Calculated properties

With DFT (r2SCAN), we obtain for Sr<sub>2</sub>RhNbO<sub>6</sub> (#225) a modulus of rigidity of 93.2 GPa, an E-modulus of 240 GPa, a Poisson ratio (ν) of 0.29, a mass density of 6.18 g/cm³, a bulk modulus of elasticity of 186 GPa and a universal anisotropy index A^U of 0.48.
Calculations on Ba2Rh2Sn3 (C2/m) with DFT (r2SCAN) yield an average QTAIM atomic volume of Ba of 28.3 Å3, an average QTAIM atomic volume of Rh of 24.3 Å3 and an average QTAIM atomic volume of Sn of 27.0 Å3.
With DFT (r2SCAN), we obtain for PdPt<sub>5</sub>Cu<sub>6</sub> (#10) a ρλ product along the least favorable axis of 10.7 ×10⁻¹⁶ Ω m².
Calculations on DyPtAl (#62) with DFT (r2SCAN) yield a volume-normalised absorption cross-section of a small spherical particle in water over 400–700 nm of 20 μm²/μm³ and a volume-normalised absorption cross-section of a small spherical particle in water over 700–1350 nm of 5.0 μm²/μm³.
Calculations on Zn<sub>3</sub>(VO)<sub>2</sub>(PO<sub>4</sub>)<sub>4</sub> (#42) with DFT (r2SCAN) yield an energy above the hull (EAH) of 48 meV per atom, a cohesive energy E<sub>c</sub> of 5.15 eV per atom and a mass density of 3.39 g/cm³.
Calculations on LaMn₂O₆Sr (I4̄2m) with r2SCAN+U yield a ρλ product along the least favorable axis of 33.2 ×10⁻¹⁶ Ω m² and a transport spin polarization P<sub>t</sub> of 100 %.
With r2SCAN+U, we obtain for Mn<sub>2</sub>(SO<sub>4</sub>)<sub>3</sub> (#15) a magnetization of 0.44 T.
With DFT (r2SCAN), we obtain for Sr<sub>2</sub>CaPt<sub>4</sub>Sb<sub>3</sub> (#115) an average QTAIM atomic volume of Sr of 19.6 Å3, an average QTAIM atomic volume of Ca of 13.3 Å3, an average QTAIM atomic volume of Pt of 27.9 Å3 and an average QTAIM atomic volume of Sb of 24.7 Å3.